Calculated properties

Q: What does r²SCAN give for a Mg4PdAu3(0001) slab (R-3m) (terminated by half a plane of Au, with Mg, Au and Mg beneath)?
A: The mean of the two principal surface stresses (tension positive) is 1.0 N/m.

Task: estimate the r2SCAN+U result for a BaMo2O2(P2O7)2(001) slab (P21/c) (terminated by O (out of MoO2), with half a plane of O, half a plane of O2P2, half a plane of O, MoO (out of MoO2) and OP beneath).
Answer: surface energy per unit area 1.08 J/m^2

Q: What does r2SCAN+rVV10 give for HfNb2Te2 (I4/mmm)?
A: The V/N is 23.0 Å3/atom.

Task: estimate the r2SCAN with HSE06 band edges result for a Dy_Sc center in ScWN3 (P21/m) (chemical potentials set by the host's decomposition products).
Answer: E_form at the VBM (q = +1) 0.21 eV and E_form at the VBM (q = 0) 0.25 eV

Q: What does r²SCAN give for a randomly mixed alloy of Ti0.75Lu0.25B2 (P6/mmm)?
A: The mean Ti–B NN distance is 2.43 angstrom and the mean Lu–B NN distance is 2.47 angstrom.

Q: What does r²SCAN give for a random alloy of SrRu1.5Sb0.5O6 (P-31m)?
A: The V/N is 14.0 Å3/atom.

Task: estimate the r²SCAN result for ordered Ga0.5Al0.5N (I-42d).
Answer: formation enthalpy -1.13 eV atom⁻¹

Q: What does r²SCAN give for a PrRhSi2(001) slab (Cmcm) (PrRhSi2-terminated, with PrRhSi2 beneath)?
A: The E_vac − E_F is 3.87 eV.